Calculated properties

rhombohedral TiAs2S6 (space group R3), under biaxial strain of -1.5% in the (0001) plane by rVV10 → minimum optical phonon frequency ω_min at the Γ point (imaginary modes negative) 85.81 cm-1
monoclinic ZnLi2GeS2Se2 (space group C2) by r2SCAN → minimum optical phonon frequency ω_min at the Γ point (imaginary modes negative) 85.59 cm-1, average ε∞ 5.139, long-wavelength refractive index n∞ averaged over polarisation directions 2.267
rhombohedral Zn3Be2SSe4 (space group R3m), pressurized to 4 GPa by PBEsol → minimum optical phonon frequency ω_min at the Γ point (imaginary modes negative) 39.20 cm-1, average ε∞ 6.586, long-wavelength refractive index n∞ averaged over polarisation directions 2.566, extraordinary minus ordinary refractive index 0.023
rhombohedral FeTi2B6 (space group R-3m) by PET-OMat-S (machine-learned potential) → minimum optical phonon frequency ω_min at the Γ point (imaginary modes negative) 147.9 cm-1
In2AlP2As (space group P-3m1) by PET-MAD-S 1.6 (machine-learned potential) → minimum optical phonon frequency ω_min at the Γ point (imaginary modes negative) 80.60 cm-1
triclinic GaCl2I (space group P-1), pressurized to 1 GPa by MACE-MPA-0+D3(BJ) (machine-learned potential) → minimum optical phonon frequency ω_min at the Γ point (imaginary modes negative) 39.73 cm-1
orthorhombic In3BP4 (space group Amm2) by SG4 → minimum optical phonon frequency ω_min at the Γ point (imaginary modes negative) 36.70 cm-1
cubic ZnSnF6 (zinc hexafluorostannate) (space group Fm-3m) by PBEsol → minimum optical phonon frequency ω_min at the Γ point (imaginary modes negative) -57.77 cm-1, average ε∞ 2.202, long-wavelength refractive index n∞ averaged over polarisation directions 1.484, extraordinary minus ordinary refractive index 0.000
hexagonal VAs2 (vanadium diarsenide) (space group P6422) by HSE06 → minimum optical phonon frequency ω_min at the Γ point (imaginary modes negative) -34.97 cm-1
tetragonal GaAu2Y3 (space group P4/mmm), [100] axis strained uniaxially by +1.5% by r2SCAN → minimum optical phonon frequency ω_min at the Γ point (imaginary modes negative) 44.13 cm-1
rhombohedral InGaZnO4 (IGZO) (space group R3m), [1-100] axis strained uniaxially by -1.5% by r2SCAN → minimum optical phonon frequency ω_min at the Γ point (imaginary modes negative) 88.60 cm-1, average ε∞ 4.072, long-wavelength refractive index n∞ averaged over polarisation directions 2.018; vs experiment: unstrained InGaZnO4 (phase not stated): electronic permittivity 3.6
rhombohedral MgTe (magnesium telluride) (space group R-3m), under biaxial strain of +1% in the (0001) plane by r2SCAN+D3(BJ) → minimum optical phonon frequency ω_min at the Γ point (imaginary modes negative) 62.82 cm-1
Mo3WN4 (space group P-6m2), +1.6% uniaxial strain along [11-20], other dimensions held by r2SCAN → minimum optical phonon frequency ω_min at the Γ point (imaginary modes negative) 110.5 cm-1
hexagonal Fe3SnGe2 (space group P6/mmm) by SevenNet-l3i5 (machine-learned potential) → minimum optical phonon frequency ω_min at the Γ point (imaginary modes negative) 47.14 cm-1
SrAlF6 (space group Fm-3m) by PET-MAD-S 1.6 (machine-learned potential) → minimum optical phonon frequency ω_min at the Γ point (imaginary modes negative) -66.05 cm-1
monoclinic WBaAs3 (space group C2/m) by PET-OMAD-S (machine-learned potential) → minimum optical phonon frequency ω_min at the Γ point (imaginary modes negative) 56.92 cm-1